Calculated properties

With SG4, we obtain for cubic perovskite RbPbCl₃ a theoretical bandgap energy of 1.94 eV.
Calculations on Ga₄Al₃SbAs₆ (No. 160) with r2SCAN0 yield a theoretical direct band gap of 1.538 eV.
Calculations on Ba3Sn2O7 (Cmmm) with mBJ yield a theoretical bandgap energy of 3.27 eV.
Calculations on Ti₄CoCu₈Al₃ (No. 123) (under 4 GPa pressure) with PBEsol yield a DOS within ~0.4 eV of EF of 0.773 states/eV per atom, a spin polarisation in the vicinity of the Fermi level of -10.50 % and a largest atomic spin magnetic moment of 1.239 Bohr magnetons.